First-principles data

| compound | symmetry | functional | result | observed |
|---|---|---|---|---|
| La5Pt2Ge5 | C2/m | r2SCAN | ΔE_f -1.0 eV atom⁻¹ | - |
| RhCr5V6 | Immm | r2SCAN | EFG tensor eigenvalue V_zz for Rh 1.65 ×10²¹ V/m²; Rh-site field-gradient asymmetry parameter 0.09 | - |
| AgPdSc | Cmcm | r2SCAN | mean Bader charge on scandium atoms 1.59 e; mean Bader charge on palladium atoms -0.79 e; mean Bader charge on silver atoms -0.81 e | - |
| PtGeTe | P2_13 | HSE06 | computed VBM–CBM gap 0.5 eV | - |
| Cu4AuGa | Pmmn | r2SCAN | interband ε_2 averaged over 800–2500 nm 29 | - |
| CuN3 | I4_1/amd | r2SCAN | r²SCAN energy gap without spin-orbit interaction 1.10 eV | CuN3 (I41/a): band gap 4.17 eV |
| Ba3PbV4O14 | P-1 | HSE06 | computed VBM–CBM gap 4.4 eV | - |
| Au3Y3Sb4 | I-43d | GW (G₀W₀@r2SCAN) | computed smallest direct gap 1.11 eV; QP renormalization factor Z_VBM 0.78; quasi-particle pole strength at the conduction band bottom 0.78; computed E_gap with SO coupling 0.90 eV; computed E_g^dir (with SOC) 1.00 eV | - |